DFT results

crystal	space group	case	functional	result
RhLiAg2H6	Fm-3m, No. 225	-	HISS	calculated band gap 3.6 eV
In2MgTe4	P-42m, No. 111	-	HSE	volume 36 Å³/atom
Al4In2P3Sb3	P3m1, No. 156	-	GGA-PBEsol	bulk modulus 58 GPa
Al3BNP3	Cm	at 4 GPa	SOGGA	volume 15 Å³/atom
Zn2Pb4S3Se3	P3m1, No. 156	-	GGA-PBEsol	mean electronic relative permittivity 8.460; long-wavelength refractive index (mean over directions) 2.909
Al2YCNO	R-3m, No. 166	-	rSCAN	hole mass (harmonic mean over directions) 0.453 m_e
ZnPtBa	P6_3/mmc, No. 194	-	GGA-PBEsol	lowest optical phonon at the zone centre (negative if imaginary) 49.86 cm⁻¹; resistivity from phonons at 300 K (in the basal plane) 15.43 μΩ cm; resistivity from phonons at 300 K (along c) 23.79 μΩ cm; electron-phonon coupling constant λ 0.243; electrons' mean free path at 300 K 13.57 nm
Ti2Ta3WC3	P3m1	-	HSE	formation energy -0.7 eV/atom
Na2HgSnS4	I-4	-	r²SCAN	bulk modulus 31 GPa
V4C2AsSe	P-6m2, No. 187	-	PET-MAD-S 1.6 (machine-learned potential)	shear modulus (Hill average) 113.8 GPa; Young's modulus (Hill average) 282.4 GPa; elastic constant C11 319.4 GPa; elastic constant C12 109.9 GPa; elastic constant C13 110.3 GPa; elastic constant C33 334.6 GPa
HgCdSTe	Cm, No. 8	-	GGA-PBEsol	volume 29 Å³/atom
Al4CdP4Te	R3m, No. 160	uniaxial [11-20] strain of -2%	HISS	calculated smallest direct gap 1.965 eV; energy relative to the unstrained cell 3.444 meV/atom; uniaxial stress, positive in tension -2.475 GPa